According to r²SCAN, tetragonal Ge2OSc2Y2 (#139) has a plasma energy of 2.51 eV, a root mean square (RMS) electron velocity on the Fermi surface of 3.72 ×10⁵ m/s, an electrical resistivity times electron MFP of 29.9 ×10⁻¹⁶ Ω m², a smallest principal plasma frequency of 2.16 eV, a max. plasma freq. of 2.68 eV and a ρλ along the most favorable axis of 26.8 ×10⁻¹⁶ Ω m².
At the r²SCAN level, monoclinic Au3Ca3In (#12) shows a plasma energy of 3.48 eV, a root mean square (RMS) electron velocity on the Fermi surface of 4.88 ×10⁵ m/s, an electrical resistivity times electron MFP of 21.9 ×10⁻¹⁶ Ω m², a smallest principal plasma frequency of 2.63 eV, a max. plasma freq. of 4.01 eV and a ρλ along the most favorable axis of 16.0 ×10⁻¹⁶ Ω m².
According to r²SCAN, Au4Sn2BiSb (I4/mmm) has a plasma energy of 8.66 eV, a root mean square (RMS) electron velocity on the Fermi surface of 12.3 ×10⁵ m/s, an electrical resistivity times electron MFP of 8.49 ×10⁻¹⁶ Ω m², a smallest principal plasma frequency of 7.90 eV, a max. plasma freq. of 9.01 eV and a ρλ along the most favorable axis of 7.94 ×10⁻¹⁶ Ω m².
At the r²SCAN level, cubic Ca6In2O (#225) shows a plasma energy of 2.81 eV, a root mean square (RMS) electron velocity on the Fermi surface of 4.14 ×10⁵ m/s, an electrical resistivity times electron MFP of 29.3 ×10⁻¹⁶ Ω m² and a transport spin polarisation of -60 %.
At the r²SCAN level, tetragonal AsCuLaO (#129) shows a plasma energy of 3.33 eV, a root mean square (RMS) electron velocity on the Fermi surface of 4.56 ×10⁵ m/s, an electrical resistivity times electron MFP of 20.7 ×10⁻¹⁶ Ω m², a smallest principal plasma frequency of 0.84 eV, a max. plasma freq. of 4.04 eV and a ρλ along the most favorable axis of 14.2 ×10⁻¹⁶ Ω m².
At the r²SCAN level, monoclinic Ga2In2La3 (#12) shows a plasma energy of 2.68 eV, a root mean square (RMS) electron velocity on the Fermi surface of 3.58 ×10⁵ m/s, an electrical resistivity times electron MFP of 26.3 ×10⁻¹⁶ Ω m², a smallest principal plasma frequency of 2.16 eV, a max. plasma freq. of 3.31 eV and a ρλ along the most favorable axis of 18.9 ×10⁻¹⁶ Ω m².
At the r2SCAN+rVV10 level, monoclinic Ba3Bi4Zn2 (#12) shows a plasma energy of 1.61 eV, a root mean square (RMS) electron velocity on the Fermi surface of 4.52 ×10⁵ m/s, an electrical resistivity times electron MFP of 92.5 ×10⁻¹⁶ Ω m², a smallest principal plasma frequency of 0.55 eV, a max. plasma freq. of 2.12 eV and a ρλ along the most favorable axis of 56.8 ×10⁻¹⁶ Ω m².
According to r²SCAN, Ta4NiPt (P4/mcc) has a plasma energy of 3.24 eV, a root mean square (RMS) electron velocity on the Fermi surface of 3.07 ×10⁵ m/s, an electrical resistivity times electron MFP of 15.3 ×10⁻¹⁶ Ω m², a smallest principal plasma frequency of 2.76 eV, a max. plasma freq. of 4.03 eV and a ρλ along the most favorable axis of 10.2 ×10⁻¹⁶ Ω m².
According to r²SCAN, cubic AgPd6Pt (#225) has a plasma energy of 5.73 eV, a root mean square (RMS) electron velocity on the Fermi surface of 3.64 ×10⁵ m/s, an electrical resistivity times electron MFP of 6.61 ×10⁻¹⁶ Ω m² and a transport spin polarisation of -8 %.
At the r²SCAN level, hexagonal SbSn5 (#191) shows a plasma energy of 8.96 eV, a root mean square (RMS) electron velocity on the Fermi surface of 13.6 ×10⁵ m/s, an electrical resistivity times electron MFP of 8.58 ×10⁻¹⁶ Ω m², a smallest principal plasma frequency of 8.19 eV, a max. plasma freq. of 9.33 eV and a ρλ along the most favorable axis of 8.15 ×10⁻¹⁶ Ω m².
At the r²SCAN level, Zn3InGa2 (C2/m) shows a plasma energy of 7.26 eV, a root mean square (RMS) electron velocity on the Fermi surface of 10.8 ×10⁵ m/s, an electrical resistivity times electron MFP of 10.5 ×10⁻¹⁶ Ω m², a smallest principal plasma frequency of 6.31 eV, a max. plasma freq. of 7.75 eV and a ρλ along the most favorable axis of 9.38 ×10⁻¹⁶ Ω m².
At the r²SCAN level, hexagonal Mg15Sn (#187) shows a plasma energy of 5.36 eV, a root mean square (RMS) electron velocity on the Fermi surface of 8.03 ×10⁵ m/s, an electrical resistivity times electron MFP of 14.5 ×10⁻¹⁶ Ω m², a smallest principal plasma frequency of 5.30 eV, a max. plasma freq. of 5.38 eV and a ρλ along the most favorable axis of 14.3 ×10⁻¹⁶ Ω m².